Calculated properties

DFT-PBEsol gives a neutral Se-site vacancy (V_Se) (site 6 of 7) in SnGa₄Se₇ in Pc, #7 (24-atom cell, from the pure elements) an E_form of 2.13 eV.